DFT results

With GGA-PBE, we obtain for Nb$_4$Pd$_3$P$_8$ [#115] (under 12 GPa) a unit-cell parameter a of 3.522 Å, a cell parameter along the c axis of 17.45 Å, a mass density of 7.202 g/cm3, an average nearest-neighbor distance ⟨d$_{NN}$⟩ of 2.467 Å, a shortest center-to-vertex distance in the P coordination polyhedron of 2.337 Å and a distance from phosphorus to the furthest atom in its first coordination sphere of 2.644 Å.

Calculations on Ga3V3N8 [Pm] (+1.5% uniaxial strain along [001]) with GGA-PBEsol yield a V/N of 12.5 A^3/atom.